compound & symmetry & functional & real part ε$_{1}$ of the complex permittivity for 633 nm light & imaginary permittivity ε″ at 633 nm \\
\hline
TiCuGe2 & P4/nmm & DFT-r2SCAN & 5.5 & 26 \\
monoclinic ScAu$_{5}$ & C2/m, No. 12 & DFT-r2SCAN & -3.6 & 14 \\
rhombohedral EuSn$_{2}$P$_{2}$ & R$\bar{3}$m, No. 166 & r2SCAN+rVV10 & 13 & 14 \\
hexagonal TaTcSi & P$\bar{6}$2m, No. 189 & DFT-r2SCAN & 19 & 23 \\
tetragonal Y$_{3}$Mg$_{2}$Zn & P4/mmm, No. 123 & DFT-r2SCAN & -2.4 & 17 \\
orthorhombic Y$_{2}$PdPtGa$_{4}$ & Amm2, No. 38 & DFT-r2SCAN & -2.1 & 20 \\
hexagonal Gd$_{2}$In & P6$_{3}$/mmc, No. 194 & DFT-r2SCAN & -0.36 & 16 \\
monoclinic LaPtSn$_{3}$ & P2$_{1}$/m, No. 11 & DFT-r2SCAN & -0.41 & 29 \\
CaCuF6 & R-3m & DFT-r2SCAN & 3.9 & 2.4 \\
Co2AlSi2 & P-3m1 & DFT-r2SCAN & 2.6 & 12 \\
monoclinic bismuth phosphide (BiP) & C2/m, No. 12 & r2SCAN+rVV10 & -3.0 & 14 \\
LuPt2Be & Cmcm & DFT-r2SCAN & -3.4 & 21 \\